Q: What does r2SCAN give for Mg3Ir2In2 (space group R-3m, rhombohedral)?
A: The volume is 18.7 Å³ per atom.

Task: estimate the r2SCAN+rVV10 result for LaYSe3 (space group Pnma, orthorhombic).
Answer: bulk modulus 71 GPa